With r2SCAN, we obtain for glassy SiOxNy (O:N = 46:54) (remark: a learned potential made the glass) an ε_s of 6.76.
Calculations on glassy Zr0.89Ta0.11O2.055 with r2SCAN (remark: a learned potential made the glass) yield an ε_s of 23.5.
Calculations on glassy HfYOxNy (Hf:Y = 87:13, O:N = 77:23) with r2SCAN (remark: a learned potential made the glass) yield an ε_s of 19.9.
Calculations on glassy AlSrSiBaOxNy (Al:Sr:Si:Ba = 45:27:23:5, O:N = 68:32) with r2SCAN (remark: a learned potential made the glass) yield an ε_s of 10.7.
With r2SCAN, we obtain for glassy Al0.5Nb0.5O2 (remark: a learned potential made the glass) an ε_s of 13.3.
With r2SCAN, we obtain for glassy Zr0.58Hf0.33Al0.09O1.955 (remark: a learned potential made the glass) an ε_s of 19.9.
With r2SCAN, we obtain for glassy In0.61Al0.29Sn0.1O1.55 (remark: a learned potential made the glass) an ε_s of 13.7.
Calculations on glassy HfAlOxNy (Hf:Al = 84:16, O:N = 65:35) with r2SCAN (remark: a learned potential made the glass) yield an ε_s of 21.5.
Calculations on glassy Al0.54Ti0.35Nb0.11O1.785 with r2SCAN (remark: a learned potential made the glass) yield an ε_s of 15.3.
With r2SCAN, we obtain for glassy Hf0.31Zr0.29La0.21Nb0.19O1.99 (remark: a learned potential made the glass) an ε_s of 21.7.
With r2SCAN, we obtain for amorphous Zr46Hf34Sc20 oxide (remark: a learned potential made the glass) an ε_s of 19.9.
Calculations on glassy Zr0.54Ta0.34Sc0.12O2.11 with r2SCAN (remark: a learned potential made the glass) yield an ε_s of 21.0.
With r2SCAN, we obtain for glassy Si0.5Mg0.34Al0.16O1.58 (remark: a learned potential made the glass) an ε_s of 6.26.
Calculations on glassy Hf0.73Y0.19Ti0.08O1.905 with r2SCAN (remark: a learned potential made the glass) yield an ε_s of 20.1.
With r2SCAN, we obtain for glassy Ag0.05Ge0.21Si0.37Se0.37 (remark: a learned potential made the glass) an ε_s of 15.6.
With r2SCAN, we obtain for glassy Si0.72Ge0.28O2 (remark: a learned potential made the glass) an ε_s of 4.38.
With r2SCAN, we obtain for amorphous Sn59Zn25Mg10W6 oxide (remark: a learned potential made the glass) an ε_s of 15.0.
With r2SCAN, we obtain for glassy La0.5Nb0.5O2 (remark: a learned potential made the glass) an ε_s of 23.3.
With r2SCAN, we obtain for glassy Ge0.16As0.08Se0.76 (remark: a learned potential made the glass) an ε_s of 8.20.
With r2SCAN, we obtain for glassy Ge0.33Sb0.28Se0.23S0.16 (remark: a learned potential made the glass) an ε_s of 23.9.
Calculations on glassy Zr0.37Hf0.35La0.28O1.86 with r2SCAN (remark: a learned potential made the glass) yield an ε_s of 22.7.
Calculations on amorphous 43.8Al2O3–26.6ZrO2–12.5La2O3–17.2TiO2 (mol%) with r2SCAN (remark: a learned potential made the glass) yield an ε_s of 15.4.
Calculations on amorphous Al53Y47 oxynitride with 35% N with r2SCAN (remark: a learned potential made the glass) yield an ε_s of 14.7.
With r2SCAN, we obtain for glassy Ge0.31Se0.19S0.5 (remark: a learned potential made the glass) an ε_s of 6.03.
Calculations on amorphous Ti52Ba25Zr15Si8 oxide with r2SCAN (remark: a learned potential made the glass) yield an ε_s of 18.9.
Calculations on amorphous Si70Ti21Al9 oxide with r2SCAN (remark: a learned potential made the glass) yield an ε_s of 5.30.
With r2SCAN, we obtain for amorphous Zr66La28Al6 oxynitride with 41% N (remark: a learned potential made the glass) an ε_s of 25.3.
Calculations on glassy Al0.55Si0.45O1.725 with r2SCAN (remark: a learned potential made the glass) yield an ε_s of 6.28.
With r2SCAN, we obtain for amorphous Si54N46 at 2.952 g/cm³ (remark: a learned potential made the glass) an ε_s of 10.7.
With r2SCAN, we obtain for glassy As0.37Te0.29Se0.34 (remark: a learned potential made the glass) an ε_s of 16.9.
Calculations on a-Ge23As22Ga16Se39 with r2SCAN (remark: a learned potential made the glass) yield an ε_s of 15.1.
Calculations on glassy Si–C (53 at.% Si and 47 at.% C, 2.670 g/cc) with r2SCAN (remark: a learned potential made the glass) yield an ε_s of 13.7.